Computed values

Q: What does rev-vdW-DF2 give for the surface reaction HI(ads) + Cl(ads) → HCl(ads) + I(ads) on Mo(110) bearing 8.9 preadsorbed Cl per nm² (1.12 nm² cell) (remark: not checked against measurements; the layer rearranges into a higher form than its reference, and a lower one may exist)?
A: The reaction energy at infinite separation of the adsorbed species is -0.11 eV.

Q: What does rev-vdW-DF2 give for the reaction Ta((CH3)3CN)(N(CH3)2)2* → Ta((CH3)3CN)(N(CH3)2)* + N(CH3)2* on Al-terminated Al3Ta(110) (remark: this method puts whole depositions too far uphill)?
A: The reaction energy at infinite separation of the adsorbed species is -0.33 eV.

Task: estimate the r2SCAN+rVV10 result for the reaction CH3* + H* → CH2* + H2(g) (elimination from an adsorbed fragment; the group's H leaves with the other site's H, and its C atom bonds to that site) at an atom of a step's edge and a top atom bonded to it (Si-CH3 and C-H) on otherwise H-covered 4H-SiC(000-1) with bilayer steps (2.62 nm² cell) (remark: not checked against measurements).
Answer: energy of reaction to the separated products 3.30 eV, energy of reaction to the adsorbed products (desorption not included) 3.23 eV and E$_{des}$ of the gaseous product 0.06 eV

Q: What does RPBE//rev-vdW-DF2 give for cyclo[CCCH$_{2}$CHCCCHCH$_{2}$]* → CCHCH$_{2}$CCCH$_{2}$CHC* on Rh(211) (remark: not checked against measurements)?
A: The reaction energy at infinite separation of the adsorbed species is -0.28 eV.